Relaxed structures from a DFT study of these cases:
- a 2-atom Mo cluster on Mo(110), with half a layer of O in threefold hollows (2×1)
- a single Mo adatom on Mo(110), with half a layer of O in threefold hollows (2×1)
- a 3-atom Mo cluster on Mo(110), with half a layer of O in threefold hollows (2×1)

They can include metastable forms and reference structures, such as a clean host or a free molecule. Learned potentials proposed many of the starting structures, and made any amorphous part.

A slab (Mo65O8), relaxed in r2SCAN+rVV10 with the first 32 atoms held:
73
Lattice="10.8912 0 0 -3.6304 10.2683 0 0 0 26.3" pbc="T T F"
Mo 0.908 1.284 2
Mo 3.63 1.284 2
Mo 6.353 1.284 2
Mo 9.076 1.284 2
Mo 0 3.851 2
Mo 2.723 3.851 2
Mo 5.446 3.851 2
Mo 8.168 3.851 2
Mo -0.908 6.418 2
Mo 1.815 6.418 2
Mo 4.538 6.418 2
Mo 7.261 6.418 2
Mo -1.815 8.985 2
Mo 0.908 8.985 2
Mo 3.63 8.985 2
Mo 6.353 8.985 2
Mo 0 0 4.223
Mo 2.723 0 4.223
Mo 5.446 0 4.223
Mo 8.168 0 4.223
Mo -0.908 2.567 4.223
Mo 1.815 2.567 4.223
Mo 4.538 2.567 4.223
Mo 7.261 2.567 4.223
Mo -1.815 5.134 4.223
Mo 0.908 5.134 4.223
Mo 3.63 5.134 4.223
Mo 6.353 5.134 4.223
Mo -2.723 7.701 4.223
Mo 0 7.701 4.223
Mo 2.723 7.701 4.223
Mo 5.446 7.701 4.223
Mo 3.616 1.293 6.427
Mo 9.052 1.282 6.441
Mo 2.708 3.863 6.424
Mo 8.17 3.885 6.401
Mo 1.797 6.426 6.434
Mo 7.241 6.433 6.43
Mo 0.887 8.977 6.414
Mo 0.904 1.288 6.487
Mo 6.36 1.276 6.457
Mo 0 3.85 6.483
Mo 5.442 3.865 6.465
Mo -0.908 6.426 6.483
Mo 4.529 6.422 6.481
Mo -1.82 8.99 6.488
Mo 3.614 8.987 6.494
Mo 6.321 9.004 6.461
Mo 5.354 0.089 8.623
Mo 10.765 0.088 8.646
Mo 4.446 2.649 8.614
Mo 7.318 2.597 8.554
Mo 9.908 2.641 8.628
Mo 3.538 5.19 8.624
Mo 8.985 5.228 8.627
Mo 8.072 7.749 8.643
Mo 2.622 7.807 8.628
Mo 1.865 2.538 8.698
Mo 0.939 5.106 8.693
Mo 6.364 5.091 8.687
Mo 5.478 7.64 8.712
Mo 0.023 7.673 8.688
Mo -0.907 10.225 8.694
Mo 4.574 10.239 8.922
O 1.316 0.914 9.809
O 0.423 3.483 9.812
O -0.494 6.048 9.813
O 4.956 5.992 9.817
O 4.038 8.46 9.841
O -1.433 8.607 9.812
O 5.907 3.337 9.992
Mo 6.386 1.444 10.541
O 7.852 0.478 10.9

A slab (Mo65O8), relaxed in RPBE with the first 32 atoms held:
73
Lattice="10.8912 0 0 -3.6304 10.2683 0 0 0 26.3" pbc="T T F"
Mo 0.908 1.284 2
Mo 3.63 1.284 2
Mo 6.353 1.284 2
Mo 9.076 1.284 2
Mo 0 3.851 2
Mo 2.723 3.851 2
Mo 5.446 3.851 2
Mo 8.168 3.851 2
Mo -0.908 6.418 2
Mo 1.815 6.418 2
Mo 4.538 6.418 2
Mo 7.261 6.418 2
Mo -1.815 8.985 2
Mo 0.908 8.985 2
Mo 3.63 8.985 2
Mo 6.353 8.985 2
Mo 0 0 4.223
Mo 2.723 0 4.223
Mo 5.446 0 4.223
Mo 8.168 0 4.223
Mo -0.908 2.567 4.223
Mo 1.815 2.567 4.223
Mo 4.538 2.567 4.223
Mo 7.261 2.567 4.223
Mo -1.815 5.134 4.223
Mo 0.908 5.134 4.223
Mo 3.63 5.134 4.223
Mo 6.353 5.134 4.223
Mo -2.723 7.701 4.223
Mo 0 7.701 4.223
Mo 2.723 7.701 4.223
Mo 5.446 7.701 4.223
Mo 8.166 3.884 6.441
Mo 0.904 1.287 6.533
Mo 3.614 1.294 6.468
Mo 6.358 1.276 6.503
Mo 9.048 1.282 6.484
Mo 0 3.849 6.527
Mo 2.706 3.863 6.463
Mo 5.441 3.864 6.507
Mo -0.907 6.425 6.527
Mo 1.795 6.426 6.473
Mo 4.53 6.422 6.525
Mo 7.24 6.433 6.47
Mo -1.818 8.989 6.533
Mo 0.886 8.979 6.453
Mo 3.615 8.989 6.541
Mo 6.32 9.005 6.502
Mo 7.309 2.601 8.634
Mo 5.354 0.091 8.7
Mo 10.763 0.094 8.724
Mo 9.906 2.648 8.703
Mo 4.446 2.651 8.69
Mo 3.537 5.194 8.697
Mo 8.984 5.235 8.701
Mo 2.62 7.81 8.702
Mo 8.068 7.757 8.718
Mo 1.857 2.544 8.775
Mo 0.93 5.111 8.77
Mo 6.355 5.098 8.761
Mo 5.466 7.648 8.789
Mo 0.013 7.678 8.764
Mo -0.914 10.231 8.773
Mo 4.565 10.249 9.012
O 1.319 0.917 9.924
O 0.426 3.484 9.926
O -0.49 6.05 9.928
O 4.959 5.994 9.93
O -1.431 8.609 9.925
O 4.033 8.462 9.957
O 5.907 3.345 10.117
Mo 6.386 1.445 10.66
O 7.873 0.503 11.04

A slab (Mo65O8), relaxed in PBEsol with the first 32 atoms held:
73
Lattice="10.8912 0 0 -3.6304 10.2683 0 0 0 26.3" pbc="T T F"
Mo 0.908 1.284 2
Mo 3.63 1.284 2
Mo 6.353 1.284 2
Mo 9.076 1.284 2
Mo 0 3.851 2
Mo 2.723 3.851 2
Mo 5.446 3.851 2
Mo 8.168 3.851 2
Mo -0.908 6.418 2
Mo 1.815 6.418 2
Mo 4.538 6.418 2
Mo 7.261 6.418 2
Mo -1.815 8.985 2
Mo 0.908 8.985 2
Mo 3.63 8.985 2
Mo 6.353 8.985 2
Mo 0 0 4.223
Mo 2.723 0 4.223
Mo 5.446 0 4.223
Mo 8.168 0 4.223
Mo -0.908 2.567 4.223
Mo 1.815 2.567 4.223
Mo 4.538 2.567 4.223
Mo 7.261 2.567 4.223
Mo -1.815 5.134 4.223
Mo 0.908 5.134 4.223
Mo 3.63 5.134 4.223
Mo 6.353 5.134 4.223
Mo -2.723 7.701 4.223
Mo 0 7.701 4.223
Mo 2.723 7.701 4.223
Mo 5.446 7.701 4.223
Mo 3.616 1.293 6.409
Mo 6.357 1.277 6.432
Mo 9.05 1.283 6.422
Mo 2.708 3.863 6.404
Mo 5.439 3.866 6.441
Mo 8.17 3.888 6.379
Mo 1.796 6.426 6.414
Mo 7.239 6.434 6.411
Mo 0.886 8.977 6.393
Mo 6.319 9.006 6.441
Mo 0.902 1.29 6.465
Mo -0.001 3.853 6.459
Mo -0.91 6.428 6.458
Mo 4.527 6.422 6.458
Mo -1.823 8.992 6.465
Mo 3.612 8.988 6.471
Mo 7.315 2.607 8.504
Mo 5.36 0.088 8.577
Mo 10.769 0.099 8.606
Mo 4.452 2.652 8.576
Mo 9.914 2.652 8.586
Mo 0.929 5.112 8.647
Mo 6.349 5.097 8.641
Mo 3.544 5.194 8.582
Mo 8.989 5.239 8.583
Mo 0.01 7.679 8.639
Mo 2.625 7.809 8.586
Mo 8.075 7.762 8.601
Mo -0.916 10.232 8.649
Mo 1.856 2.545 8.652
Mo 5.466 7.649 8.662
Mo 4.559 10.247 8.872
O 1.323 0.917 9.764
O 0.433 3.485 9.767
O -0.482 6.049 9.768
O 4.961 6.003 9.771
O 4.043 8.467 9.794
O -1.422 8.609 9.766
O 5.921 3.337 9.939
Mo 6.396 1.446 10.479
O 7.854 0.476 10.845

A slab (Mo66O8), relaxed in r2SCAN+rVV10 with the first 32 atoms held:
74
Lattice="10.8912 0 0 -3.6304 10.2683 0 0 0 26.3" pbc="T T F"
Mo 0.908 1.284 2
Mo 3.63 1.284 2
Mo 6.353 1.284 2
Mo 9.076 1.284 2
Mo 0 3.851 2
Mo 2.723 3.851 2
Mo 5.446 3.851 2
Mo 8.168 3.851 2
Mo -0.908 6.418 2
Mo 1.815 6.418 2
Mo 4.538 6.418 2
Mo 7.261 6.418 2
Mo -1.815 8.985 2
Mo 0.908 8.985 2
Mo 3.63 8.985 2
Mo 6.353 8.985 2
Mo 0 0 4.223
Mo 2.723 0 4.223
Mo 5.446 0 4.223
Mo 8.168 0 4.223
Mo -0.908 2.567 4.223
Mo 1.815 2.567 4.223
Mo 4.538 2.567 4.223
Mo 7.261 2.567 4.223
Mo -1.815 5.134 4.223
Mo 0.908 5.134 4.223
Mo 3.63 5.134 4.223
Mo 6.353 5.134 4.223
Mo -2.723 7.701 4.223
Mo 0 7.701 4.223
Mo 2.723 7.701 4.223
Mo 5.446 7.701 4.223
Mo 3.618 1.27 6.416
Mo 2.711 3.851 6.428
Mo 5.439 3.857 6.441
Mo 8.162 3.87 6.409
Mo 1.801 6.423 6.426
Mo 7.256 6.444 6.405
Mo 0.889 8.973 6.414
Mo 0.902 1.285 6.494
Mo 6.357 1.271 6.477
Mo 9.041 1.291 6.465
Mo -0.006 3.852 6.484
Mo -0.906 6.42 6.483
Mo 4.534 6.433 6.466
Mo -1.819 8.989 6.483
Mo 3.61 8.988 6.483
Mo 6.316 9.009 6.455
Mo 5.333 0.06 8.624
Mo 10.777 0.063 8.65
Mo 4.496 2.62 8.631
Mo 9.867 2.656 8.642
Mo 6.431 5.15 8.579
Mo 3.543 5.186 8.623
Mo 9.019 5.195 8.636
Mo 2.638 7.779 8.63
Mo 8.088 7.783 8.624
Mo 1.832 2.519 8.684
Mo 7.252 2.614 8.667
Mo 0.963 5.099 8.702
Mo 5.469 7.638 8.68
Mo 0.033 7.659 8.691
Mo -0.885 10.227 8.692
Mo 4.584 10.239 8.913
O 1.308 0.893 9.804
O 0.421 3.469 9.806
O -0.482 6.045 9.822
O 4.052 8.431 9.837
O -1.412 8.601 9.811
O 5.029 5.898 9.943
Mo 5.296 3.96 10.539
Mo 6.408 1.36 10.723
O 7.931 0.419 10.875
O 5.519 2.58 11.838

A slab (Mo66O8), relaxed in RPBE with the first 32 atoms held:
74
Lattice="10.8912 0 0 -3.6304 10.2683 0 0 0 26.3" pbc="T T F"
Mo 0.908 1.284 2
Mo 3.63 1.284 2
Mo 6.353 1.284 2
Mo 9.076 1.284 2
Mo 0 3.851 2
Mo 2.723 3.851 2
Mo 5.446 3.851 2
Mo 8.168 3.851 2
Mo -0.908 6.418 2
Mo 1.815 6.418 2
Mo 4.538 6.418 2
Mo 7.261 6.418 2
Mo -1.815 8.985 2
Mo 0.908 8.985 2
Mo 3.63 8.985 2
Mo 6.353 8.985 2
Mo 0 0 4.223
Mo 2.723 0 4.223
Mo 5.446 0 4.223
Mo 8.168 0 4.223
Mo -0.908 2.567 4.223
Mo 1.815 2.567 4.223
Mo 4.538 2.567 4.223
Mo 7.261 2.567 4.223
Mo -1.815 5.134 4.223
Mo 0.908 5.134 4.223
Mo 3.63 5.134 4.223
Mo 6.353 5.134 4.223
Mo -2.723 7.701 4.223
Mo 0 7.701 4.223
Mo 2.723 7.701 4.223
Mo 5.446 7.701 4.223
Mo 7.253 6.442 6.444
Mo 0.903 1.283 6.54
Mo 3.617 1.272 6.457
Mo 6.356 1.273 6.523
Mo 9.037 1.293 6.509
Mo -0.005 3.851 6.53
Mo 2.712 3.851 6.469
Mo 5.439 3.855 6.487
Mo 8.159 3.87 6.451
Mo -0.905 6.419 6.527
Mo 1.801 6.423 6.465
Mo 4.532 6.432 6.504
Mo -1.819 8.988 6.526
Mo 0.889 8.975 6.454
Mo 3.611 8.991 6.529
Mo 6.314 9.01 6.497
Mo 5.335 0.061 8.704
Mo 10.773 0.074 8.728
Mo 4.493 2.614 8.714
Mo 9.866 2.662 8.721
Mo 3.548 5.183 8.699
Mo 6.425 5.152 8.658
Mo 9.016 5.206 8.711
Mo 2.64 7.78 8.703
Mo 8.086 7.789 8.695
Mo 1.826 2.523 8.765
Mo 7.247 2.621 8.759
Mo 0.958 5.101 8.78
Mo 5.457 7.645 8.751
Mo 0.027 7.662 8.768
Mo -0.892 10.23 8.77
Mo 4.575 10.254 9.009
O 1.311 0.893 9.92
O 0.424 3.47 9.923
O -0.475 6.045 9.936
O -1.41 8.598 9.924
O 4.051 8.432 9.951
O 5.04 5.894 10.071
Mo 5.289 3.952 10.662
Mo 6.407 1.36 10.849
O 7.951 0.435 11.014
O 5.485 2.565 11.986

A slab (Mo66O8), relaxed in PBEsol with the first 32 atoms held:
74
Lattice="10.8912 0 0 -3.6304 10.2683 0 0 0 26.3" pbc="T T F"
Mo 0.908 1.284 2
Mo 3.63 1.284 2
Mo 6.353 1.284 2
Mo 9.076 1.284 2
Mo 0 3.851 2
Mo 2.723 3.851 2
Mo 5.446 3.851 2
Mo 8.168 3.851 2
Mo -0.908 6.418 2
Mo 1.815 6.418 2
Mo 4.538 6.418 2
Mo 7.261 6.418 2
Mo -1.815 8.985 2
Mo 0.908 8.985 2
Mo 3.63 8.985 2
Mo 6.353 8.985 2
Mo 0 0 4.223
Mo 2.723 0 4.223
Mo 5.446 0 4.223
Mo 8.168 0 4.223
Mo -0.908 2.567 4.223
Mo 1.815 2.567 4.223
Mo 4.538 2.567 4.223
Mo 7.261 2.567 4.223
Mo -1.815 5.134 4.223
Mo 0.908 5.134 4.223
Mo 3.63 5.134 4.223
Mo 6.353 5.134 4.223
Mo -2.723 7.701 4.223
Mo 0 7.701 4.223
Mo 2.723 7.701 4.223
Mo 5.446 7.701 4.223
Mo 3.616 1.27 6.396
Mo 9.039 1.292 6.446
Mo 2.712 3.852 6.409
Mo 5.437 3.857 6.417
Mo 8.162 3.872 6.388
Mo 1.801 6.424 6.408
Mo 4.531 6.432 6.442
Mo 7.256 6.447 6.383
Mo 0.888 8.973 6.393
Mo 6.312 9.01 6.436
Mo 0.899 1.285 6.471
Mo 6.356 1.271 6.452
Mo -0.006 3.853 6.463
Mo -0.907 6.422 6.459
Mo -1.822 8.991 6.459
Mo 3.611 8.989 6.462
Mo 6.429 5.156 8.531
Mo 5.336 0.058 8.58
Mo 10.778 0.076 8.611
Mo 1.824 2.523 8.643
Mo 4.496 2.611 8.585
Mo 7.246 2.628 8.622
Mo 9.869 2.666 8.601
Mo 3.549 5.183 8.585
Mo 9.023 5.207 8.593
Mo 5.453 7.636 8.634
Mo 0.024 7.662 8.646
Mo 2.64 7.783 8.589
Mo 8.09 7.792 8.579
Mo -0.897 10.23 8.645
Mo 0.953 5.101 8.656
Mo 4.57 10.245 8.863
O 1.315 0.894 9.762
O 0.427 3.469 9.763
O -0.471 6.046 9.776
O 4.059 8.438 9.791
O -1.403 8.6 9.765
O 5.042 5.892 9.899
Mo 5.299 3.956 10.485
Mo 6.404 1.367 10.66
O 7.924 0.422 10.814
O 5.505 2.575 11.777

A slab (Mo67O8), relaxed in r2SCAN+rVV10 with the first 32 atoms held:
75
Lattice="10.8912 0 0 -3.6304 10.2683 0 0 0 26.3" pbc="T T F"
Mo 0.908 1.284 2
Mo 3.63 1.284 2
Mo 6.353 1.284 2
Mo 9.076 1.284 2
Mo 0 3.851 2
Mo 2.723 3.851 2
Mo 5.446 3.851 2
Mo 8.168 3.851 2
Mo -0.908 6.418 2
Mo 1.815 6.418 2
Mo 4.538 6.418 2
Mo 7.261 6.418 2
Mo -1.815 8.985 2
Mo 0.908 8.985 2
Mo 3.63 8.985 2
Mo 6.353 8.985 2
Mo 0 0 4.223
Mo 2.723 0 4.223
Mo 5.446 0 4.223
Mo 8.168 0 4.223
Mo -0.908 2.567 4.223
Mo 1.815 2.567 4.223
Mo 4.538 2.567 4.223
Mo 7.261 2.567 4.223
Mo -1.815 5.134 4.223
Mo 0.908 5.134 4.223
Mo 3.63 5.134 4.223
Mo 6.353 5.134 4.223
Mo -2.723 7.701 4.223
Mo 0 7.701 4.223
Mo 2.723 7.701 4.223
Mo 5.446 7.701 4.223
Mo 3.615 1.267 6.408
Mo 2.719 3.854 6.428
Mo 5.45 3.873 6.421
Mo 8.175 3.871 6.415
Mo 1.806 6.426 6.43
Mo 7.253 6.437 6.411
Mo 0.889 8.971 6.422
Mo 0.887 1.277 6.489
Mo 6.366 1.271 6.479
Mo 9.04 1.294 6.463
Mo -0.011 3.856 6.478
Mo -0.903 6.418 6.477
Mo 4.536 6.444 6.471
Mo -1.83 8.967 6.455
Mo 3.612 8.993 6.5
Mo 6.323 9.018 6.492
Mo 4.482 2.593 8.582
Mo 6.42 5.143 8.579
Mo 3.578 5.193 8.627
Mo 9.005 5.215 8.633
Mo 2.653 7.789 8.642
Mo 8.091 7.763 8.617
Mo 5.339 0.065 8.7
Mo 10.809 0.153 8.655
Mo 1.788 2.512 8.663
Mo 7.239 2.639 8.669
Mo 9.896 2.636 8.67
Mo 0.977 5.092 8.694
Mo 0.038 7.644 8.685
Mo 5.472 7.621 8.69
Mo -0.888 10.169 8.671
Mo 4.625 10.24 8.927
O 0.422 3.484 9.826
O -0.47 6.024 9.813
O -1.424 8.547 9.815
O 4.082 8.43 9.854
O 5.068 5.833 10.014
O 1.604 0.935 10.053
Mo 3.51 1.528 10.595
Mo 5.166 3.88 10.561
Mo 6.401 1.329 10.685
O 7.961 0.439 10.892
O 4.981 2.258 11.745

A slab (Mo67O8), relaxed in RPBE with the first 32 atoms held:
75
Lattice="10.8912 0 0 -3.6304 10.2683 0 0 0 26.3" pbc="T T F"
Mo 0.908 1.284 2
Mo 3.63 1.284 2
Mo 6.353 1.284 2
Mo 9.076 1.284 2
Mo 0 3.851 2
Mo 2.723 3.851 2
Mo 5.446 3.851 2
Mo 8.168 3.851 2
Mo -0.908 6.418 2
Mo 1.815 6.418 2
Mo 4.538 6.418 2
Mo 7.261 6.418 2
Mo -1.815 8.985 2
Mo 0.908 8.985 2
Mo 3.63 8.985 2
Mo 6.353 8.985 2
Mo 0 0 4.223
Mo 2.723 0 4.223
Mo 5.446 0 4.223
Mo 8.168 0 4.223
Mo -0.908 2.567 4.223
Mo 1.815 2.567 4.223
Mo 4.538 2.567 4.223
Mo 7.261 2.567 4.223
Mo -1.815 5.134 4.223
Mo 0.908 5.134 4.223
Mo 3.63 5.134 4.223
Mo 6.353 5.134 4.223
Mo -2.723 7.701 4.223
Mo 0 7.701 4.223
Mo 2.723 7.701 4.223
Mo 5.446 7.701 4.223
Mo 7.25 6.437 6.448
Mo 0.888 1.278 6.529
Mo 3.615 1.269 6.456
Mo 6.362 1.272 6.528
Mo 9.036 1.296 6.503
Mo -0.009 3.854 6.522
Mo 2.72 3.853 6.472
Mo 5.447 3.87 6.467
Mo 8.17 3.871 6.456
Mo -0.903 6.418 6.521
Mo 1.804 6.425 6.469
Mo 4.533 6.441 6.508
Mo -1.827 8.97 6.499
Mo 0.888 8.975 6.467
Mo 3.611 8.994 6.544
Mo 6.32 9.018 6.533
Mo 10.797 0.148 8.721
Mo 1.788 2.509 8.745
Mo 4.485 2.589 8.677
Mo 9.895 2.639 8.744
Mo 6.413 5.149 8.655
Mo 3.581 5.191 8.703
Mo 9.003 5.223 8.707
Mo 2.653 7.784 8.714
Mo 8.09 7.771 8.686
Mo 5.345 0.064 8.792
Mo 7.238 2.643 8.753
Mo 0.972 5.093 8.77
Mo 0.029 7.647 8.763
Mo 5.459 7.63 8.755
Mo -0.895 10.18 8.756
Mo 4.617 10.253 9.016
O 0.425 3.48 9.937
O -0.463 6.022 9.926
O -1.428 8.545 9.929
O 4.08 8.43 9.962
O 5.076 5.83 10.145
O 1.629 0.948 10.191
Mo 3.532 1.531 10.731
Mo 5.177 3.882 10.689
Mo 6.425 1.335 10.815
O 8.001 0.452 11.028
O 5.003 2.267 11.913

A slab (Mo67O8), relaxed in PBEsol with the first 32 atoms held:
75
Lattice="10.8912 0 0 -3.6304 10.2683 0 0 0 26.3" pbc="T T F"
Mo 0.908 1.284 2
Mo 3.63 1.284 2
Mo 6.353 1.284 2
Mo 9.076 1.284 2
Mo 0 3.851 2
Mo 2.723 3.851 2
Mo 5.446 3.851 2
Mo 8.168 3.851 2
Mo -0.908 6.418 2
Mo 1.815 6.418 2
Mo 4.538 6.418 2
Mo 7.261 6.418 2
Mo -1.815 8.985 2
Mo 0.908 8.985 2
Mo 3.63 8.985 2
Mo 6.353 8.985 2
Mo 0 0 4.223
Mo 2.723 0 4.223
Mo 5.446 0 4.223
Mo 8.168 0 4.223
Mo -0.908 2.567 4.223
Mo 1.815 2.567 4.223
Mo 4.538 2.567 4.223
Mo 7.261 2.567 4.223
Mo -1.815 5.134 4.223
Mo 0.908 5.134 4.223
Mo 3.63 5.134 4.223
Mo 6.353 5.134 4.223
Mo -2.723 7.701 4.223
Mo 0 7.701 4.223
Mo 2.723 7.701 4.223
Mo 5.446 7.701 4.223
Mo 3.612 1.267 6.385
Mo 9.039 1.294 6.445
Mo 2.719 3.854 6.412
Mo 5.448 3.875 6.397
Mo 8.174 3.874 6.394
Mo 1.806 6.428 6.41
Mo 4.532 6.443 6.442
Mo 7.253 6.439 6.388
Mo -1.832 8.97 6.431
Mo 0.886 8.973 6.403
Mo 0.884 1.277 6.465
Mo 6.367 1.27 6.455
Mo -0.012 3.856 6.455
Mo -0.904 6.419 6.453
Mo 3.612 8.995 6.478
Mo 6.321 9.019 6.475
Mo 4.485 2.592 8.533
Mo 6.419 5.151 8.538
Mo 10.816 0.161 8.622
Mo 1.781 2.513 8.623
Mo 9.898 2.644 8.626
Mo 7.239 2.654 8.622
Mo 0.97 5.095 8.649
Mo 3.585 5.2 8.587
Mo 9.01 5.224 8.593
Mo 0.026 7.643 8.64
Mo 5.453 7.618 8.64
Mo 2.655 7.791 8.6
Mo 8.092 7.772 8.568
Mo -0.896 10.166 8.631
Mo 5.337 0.059 8.658
Mo 4.615 10.25 8.874
O 0.429 3.485 9.778
O -0.458 6.022 9.77
O 4.087 8.443 9.802
O -1.417 8.542 9.771
O 1.621 0.944 10.015
O 5.074 5.826 9.971
Mo 3.522 1.532 10.537
Mo 5.17 3.877 10.503
Mo 6.397 1.335 10.622
O 7.957 0.447 10.827
O 4.984 2.261 11.682
